Simulation summary

Task: estimate the r²SCAN with HSE06 band edges result for a Mg$_{In}$ center in bixbyite In$_2$O$_3$ (Ia-3, no. 206) (substituting at Wyckoff site 24d with 6 O around it at a mean 2.19 Å, best-case growth environment for doping, Mg and In chemical potentials -4.85 and -2.98 eV versus their elemental reservoirs) (remark: not checked against measurements).
Answer: defect formation energy ΔH$_D$,q (q = +1, E$_F$ = E$_V$) 0.79 eV

Task: estimate the r²SCAN with HSE06 band edges result for a Rh$_{Zn}$ center in cubic ZnS (under the most favourable growth conditions for the dopant, Δμ_Rh = -0.25 eV and Δμ_Zn = -1.07 eV relative to the elemental phases) (remark: the defect may not keep this charge in a larger cell; an unsure finite-size correction; not checked against measurements).
Answer: defect formation energy ΔH$_D$,q (q = +3, E$_F$ = E$_V$) 1.15 eV

Q: What does HSE06 give for P on O's site in α-NbO2 (I41/a) (on the 16f site with 3 Nb neighbours at a mean 2.04 Å, with the pure elements as reservoirs) (remark: not checked against measurements)?
A: The defect formation energy ΔH$_D$,q (q = 0, E$_F$ = E$_V$) is 6.29 eV.

Task: estimate the r²SCAN with HSE06 band edges result for a Pt$_{i}$ center in MgZn$_3$Se$_4$ (magnesium zinc selenide) (P-43m, no. 215) (ordered alloy, at the chemical-potential limit that minimizes the defect formation energy, μ_Pt = -0.18 eV referenced to the element) (remark: a lower state may be missing; not checked against measurements).
Answer: defect formation energy ΔH$_D$,q (q = +2, E$_F$ = E$_V$) 1.11 eV, defect formation energy ΔH$_D$,q (q = +1, E$_F$ = E$_V$) 1.44 eV, defect formation energy ΔH$_D$,q (q = 0, E$_F$ = E$_V$) 2.15 eV, defect formation energy ΔH$_D$,q (q = -1, E$_F$ = E$_V$) 5.39 eV, defect formation energy ΔH$_D$,q (q = -2, E$_F$ = E$_V$) 8.30 eV and E$_{form}$ (E$_F$ at midgap) 2.15 eV

Task: estimate the r²SCAN with HSE06 band edges result for an Ag$_{B}$ center in Al$_7$BN$_8$ (Cm, no. 8) (atomically ordered alloy, growth limit most favourable to defect formation, silver and boron chemical potentials of 0 and -1.72 eV, respectively, measured from the elements) (remark: the host itself is unstable; the chemical potentials are unsure; not converged with the cell's size; the defect may not keep this charge in a larger cell; not checked against measurements).
Answer: defect formation energy ΔH$_D$,q (q = +2, E$_F$ = E$_V$) 2.90 eV

Task: estimate the r²SCAN+rVV10 with HSE06 band edges result for a Pt$_{i}$ center in Mg$_3$CdTe$_4$ (magnesium cadmium telluride) (P-43m, no. 215) (ordered alloy, Pt chemical potential of 0 eV with respect to elemental platinum) (remark: a lower state may be missing; not checked against measurements).
Answer: defect formation energy ΔH$_D$,q (q = +2, E$_F$ = E$_V$) 0.53 eV, defect formation energy ΔH$_D$,q (q = +1, E$_F$ = E$_V$) 0.59 eV, defect formation energy ΔH$_D$,q (q = 0, E$_F$ = E$_V$) 1.31 eV, defect formation energy ΔH$_D$,q (q = -1, E$_F$ = E$_V$) 3.96 eV, defect formation energy ΔH$_D$,q (q = -2, E$_F$ = E$_V$) 6.63 eV and E$_{form}$ (E$_F$ at midgap) 1.31 eV

Q: What does r²SCAN with HSE06 band edges give for an In$_{La}$ center in rhombohedral AlLaO$_3$ (R-3c, no. 167) (under the most favourable growth conditions for the dopant, Δμ_In = -0.02 eV and Δμ_La = -5.18 eV relative to the elemental phases) (remark: not checked against measurements)?
A: The defect formation energy ΔH$_D$,q (q = 0, E$_F$ = E$_V$) is 1.56 eV, the defect formation energy ΔH$_D$,q (q = -1, E$_F$ = E$_V$) is 5.18 eV, the defect formation energy ΔH$_D$,q (q = -2, E$_F$ = E$_V$) is 8.71 eV and the E$_{form}$ (E$_F$ at midgap) is 1.56 eV.

Q: What does r²SCAN+rVV10 with HSE06 band edges give for a Ca$_{Sb}$ center in BiSbTe$_3$ (P2/m, no. 10) (atomically ordered alloy, growth limit most favourable to defect formation, calcium and antimony chemical potentials of -3.83 and -0.33 eV, respectively, measured from the elements) (remark: an unsure finite-size correction; not checked against measurements)?
A: The defect formation energy ΔH$_D$,q (q = -1, E$_F$ = E$_V$) is 0.54 eV and the E$_{form}$ (E$_F$ at midgap) is 0.24 eV.

Task: estimate the r²SCAN with HSE06 band edges result for a Fe$_{i}$ center in wurtzite InN (P6$_3$mc, no. 186) (μ_Fe = -0.11 eV referenced to elemental Fe) (remark: an unsure finite-size correction; a lower state may be missing; not checked against measurements).
Answer: defect formation energy ΔH$_D$,q (q = +3, E$_F$ = E$_V$) -0.12 eV, defect formation energy ΔH$_D$,q (q = +2, E$_F$ = E$_V$) -0.01 eV and E$_{form}$ (E$_F$ at midgap) 0.67 eV

Task: estimate the r²SCAN with HSE06 band edges + a polaron self-interaction correction result for Ag on B's site in BN (F-43m) (in the growth that favours it most, with chemical potentials relative to the elements of 0 eV for Ag and -1.6 eV for B) (remark: not converged with the cell's size; not checked against measurements).
Answer: defect formation energy ΔH$_D$,q (q = -1, E$_F$ = E$_V$) 14.85 eV

Q: What does r²SCAN with HSE06 band edges give for Ga on Sr's site in Aurivillius-phase SrBi2Ta2O9 (Cmc21) (in the growth that favours it most, with chemical potentials relative to the elements of -1.84 eV for Ga and -5.01 eV for Sr) (remark: not checked against measurements)?
A: The defect formation energy ΔH$_D$,q (q = +1, E$_F$ = E$_V$) is -0.61 eV, the defect formation energy ΔH$_D$,q (q = 0, E$_F$ = E$_V$) is 2.63 eV, the defect formation energy ΔH$_D$,q (q = -1, E$_F$ = E$_V$) is 5.53 eV and the E$_{form}$ (E$_F$ at midgap) is 1.27 eV.

Task: estimate the r²SCAN with HSE06 band edges result for Ti on In's site in InAlP2 (P-4m2) (in the growth that favours it most, with chemical potentials relative to the elements of -1.89 eV for Ti and 0 eV for In) (remark: the defect may not keep this charge in a larger cell; not checked against measurements).
Answer: defect formation energy ΔH$_D$,q (q = -2, E$_F$ = E$_V$) 6.42 eV